First-principles data

## TaNb4(001) [I4/m, tetragonal], slab thickness = 4.9 Å
HSE06 results
calculated Eg: 0.00 eV

## Cr8Rh [I4/mmm, tetragonal]
HISS results
calculated Eg: 0.00 eV

## SrCaTe4 [P4/nbm, tetragonal]
sX-LDA results
calculated Eg: 0.48 eV

## Cs5CuBi2(10-10) [R-3m, rhombohedral], slab thickness = 5.6 Å
HSEsol results
remark: doubtful: the gap is so narrow that the bands may be crossed or inverted
calculated Eg: 0.09 eV

## HgIn4P4S [R3m], (11-20) surface, 8.3 Å film
HSE06 results
calculated Eg: 2.02 eV

## Ni5SiSe2 [I4/mmm, tetragonal], two-dimensional structure, layer number N = 1
rVV10 results
calculated Eg: 0.00 eV

## β-MoB [Cmcm], (100) surface, 6.3 Å film
HSE06 results
calculated Eg: 0.00 eV
experiment: bulk MoB (β, Cmcm): band gap 0 eV (metallic, no gap)

## Ti2InAl [P4/mmm, tetragonal]
PBEsol+DMFT results
calculated Eg: 0.00 eV

## BaSrSn2O4 [Pmm2, orthorhombic]
r²SCAN0 results
calculated Eg: 2.85 eV

## Pb6Se5Te [P-3m1], (10-10) surface, 3.8 Å film
r²SCAN results
calculated Eg: 0.98 eV

## GeSiS3 [P2_1/c, monoclinic], two-dimensional structure, layer number N = 1
r²SCAN results
calculated Eg: 2.83 eV

## Au7Ag2 [P-31m]
HSE06 results
calculated Eg: 0.00 eV

## ZrAu2Al2, (100) slab, ~8 Å thick, outermost Al replaced by Ga
HSE06 results
calculated Eg: 0.00 eV

## WPd4 [I4/m], (001) surface, 7.6 Å film
HISS+SOC results
calculated Eg: 0.00 eV

## Zr4InSiC2 [P-6m2, hexagonal]
PBEsol results
calculated Eg: 0.00 eV

## MgCd4O5(100) [I-4, tetragonal], slab thickness = 15.7 Å
HSE06 results
calculated Eg: 0.84 eV

## MoRh8 [I4/mmm, tetragonal]
PBEsol results
calculated Eg: 0.00 eV

## La3Al3Si(010) [Imm2, orthorhombic], slab thickness = 11.0 Å
HSE12+SOC results
calculated Eg: 0.00 eV

## NbCr(110) [Pm-3m, cubic], slab thickness = 10.8 Å
r²SCAN results
calculated Eg: 0.00 eV

## Hf4Sb2AsP, (11-20) film, about 8 Å thick
r²SCAN results
calculated Eg: 0.00 eV

## NbCo3 [Pmmn], (100) surface, 8.2 Å film
PBEsol results
calculated Eg: 0.00 eV

## YMn6Ge6 [P6/mmm, hexagonal]
LDA results
calculated Eg: 0.00 eV

## CuGa2Te4 [P-42m, tetragonal]
PBEsol results
calculated Eg: 0.00 eV

## V2PtSi2(100) [P4/mbm, tetragonal], slab thickness = 12.4 Å
HSE06 results
calculated Eg: 0.00 eV

## BaAuIn3(100) [I4mm, tetragonal], slab thickness = 7.1 Å
v2-sregTM results
calculated Eg: 0.00 eV

## Ca2N2S(010) [C2/c, monoclinic], slab thickness = 3.9 Å
PBEsol results
remark: doubtful: the gap is so narrow that the bands may be crossed or inverted
calculated Eg: 0.12 eV

## Be2CdSe3(010) [Fdd2, orthorhombic], slab thickness = 11.6 Å
HSE06 results
calculated Eg: 3.35 eV

## Cs3GaF6 [R-3, rhombohedral]
HSE06 results
calculated Eg: 8.08 eV

## Ti2Cd [C2/m, monoclinic]
PBEsol results
calculated Eg: 0.00 eV

## Ti2VSe6 [C2/m], sheet, 2 layers
HISS results
calculated Eg: 0.00 eV

## U2O4BrCl, two-dimensional structure
r²SCAN results
calculated Eg: 0.84 eV

## Nb5WMn4(110) [P4/mmm, tetragonal], slab thickness = 6.5 Å
r²SCAN results
calculated Eg: 0.00 eV